Simulation summary

Compound & Symmetry & Case & Functional & Remark & Result & measured \\
\hline
tungsten vanadium selenide (WVSe4) & - & freestanding sheet & DFT-PBE & - & near-Fermi-level density of states (DOS, window half-width ≈ 0.2 eV) 0.421 states/eV per atom; spin polarization near E_F -16.24 %; largest atomic spin magnetic moment 0.631 μ_B & - \\
PtNi3GeSi3 & Pm & +0.5% biaxial strain in the (001) plane & DFT-PBE & - & near-Fermi-level density of states (DOS, window half-width ≈ 0.2 eV) 0.299 states/eV per atom; strain energy 0.552 meV per atom; average in-plane stress (σ_xx + σ_yy)/2 (tensile > 0) 1.248 GPa & - \\
ordered Mg0.5Cd0.5SnS2 & Cmmm & - & DFT-PBE & - & near-Fermi-level density of states (DOS, window half-width ≈ 0.2 eV) 0.140 states/eV per atom & - \\
WC-type VN & P-6m2 & - & DFT-r2SCAN & doubtful & near-Fermi-level density of states (DOS, window half-width ≈ 0.2 eV) 0.119 states/eV per atom & - \\
W3Nb2 & Fmmm & on the lattice of W3Mo2 & DFT (LDA) & - & near-Fermi-level density of states (DOS, window half-width ≈ 0.2 eV) 0.504 states/eV per atom & - \\
MnP-type CrP & - & under biaxial strain of -4.5% in the (100) plane, other dimensions fixed & AM05 & - & near-Fermi-level density of states (DOS, window half-width ≈ 0.2 eV) 0.697 states/eV per atom & - \\
cubic TiC & - & under 10 GPa pressure & DFT-r2SCAN & - & near-Fermi-level density of states (DOS, window half-width ≈ 0.2 eV) 0.126 states/eV per atom; melting point 3538 K & TiC (Fm-3m) at ambient pressure: melting point = 3140 °C (mean value) \\
Cu3PSb & Pmm2 & - & SCAN & doubtful & near-Fermi-level density of states (DOS, window half-width ≈ 0.2 eV) 0.334 states/eV per atom & - \\
MoHfS4 & P-6m2 & - & r2SCAN+D3(BJ) & - & near-Fermi-level density of states (DOS, window half-width ≈ 0.2 eV) 0.190 states/eV per atom; modulus of rigidity (Hill average) 26.86 GPa; aggregate Young's modulus Y (VRH) 68.45 GPa; elastic tensor component C11 180.6 GPa; elastic tensor component C12 68.21 GPa; elastic tensor component C13 7.99 GPa & - \\
WMoP2Br2 & P-6m2 & - & DFT-PBE & - & near-Fermi-level density of states (DOS, window half-width ≈ 0.2 eV) 0.984 states/eV per atom & - \\
BiSbO4 & P-4m2 & under 8 GPa pressure & DFT-PBE & doubtful & near-Fermi-level density of states (DOS, window half-width ≈ 0.2 eV) 0.184 states/eV per atom & - \\
vanadium platinum silicide (VPtSi) & F-43m & - & rSCAN & - & near-Fermi-level density of states (DOS, window half-width ≈ 0.2 eV) 0.669 states/eV per atom; average Fermi velocity 1.802 10⁵ m/s; spin polarization near E_F 100 %; largest atomic spin magnetic moment 1.115 μ_B & - \\